| Crystal | Symmetry | Theory | Result |
|---|---|---|---|
| YPt4GaAl2 | R-3m | r2SCAN meta-GGA | Y 4d projected DOS at the Fermi level (states/eV per Y atom) 0.32; Pt 5d projected DOS at the Fermi level (states/eV per Pt atom) 0.11; Ga 4s projected DOS at the Fermi level (states/eV per Ga atom) 0.028; Ga 4p projected DOS at the Fermi level (states/eV per Ga atom) 0.17; Al 3p projected DOS at the Fermi level (states/eV per Al atom) 0.18 |
| Sr2IrPt3Ga4 | P-4m2 | r2SCAN meta-GGA | Sr 4d projected DOS at the Fermi level (states/eV per Sr atom) 0.33; Ir 5d projected DOS at the Fermi level (states/eV per Ir atom) 0.27; Pt 5d projected DOS at the Fermi level (states/eV per Pt atom) 0.20; Ga 4s projected DOS at the Fermi level (states/eV per Ga atom) 0.071; Ga 4p projected DOS at the Fermi level (states/eV per Ga atom) 0.38 |
| Ba2Fe5Ge4 | P-1 | r2SCAN meta-GGA | Ba 5d projected DOS at the Fermi level (states/eV per Ba atom) 0.19; Fe 3d projected DOS at the Fermi level (states/eV per Fe atom) 0.42; Ge 4s projected DOS at the Fermi level (states/eV per Ge atom) 0.015; Ge 4p projected DOS at the Fermi level (states/eV per Ge atom) 0.24 |
| Ni6 Pd1 Y12 | Im-3 | r2SCAN meta-GGA | Y 4d projected DOS at the Fermi level (states/eV per Y atom) 1.03; Ni 3d projected DOS at the Fermi level (states/eV per Ni atom) 0.47; Pd 4d projected DOS at the Fermi level (states/eV per Pd atom) 0.083 |